DFT results

According to r²SCAN, O at the coincidence-site interface formed by joining Cu(111) to Mo(110) (most stable solute site, one solute atom every 1.11 nm², 10:8 match of surface cells, rotated 5.3°, Mo strained 0.3% and -1.7% in-plane) (remark: an idealized interface, with no sites tried inside the Mo) has a d_min(O-Cu) at the O solute of 2.02 Å, a d_min(O-Mo) at the O solute of 2.02 Å, a net Bader charge of the O solute of -1.22 e and a V_Voronoi of the O solute of 8.9 Å^3.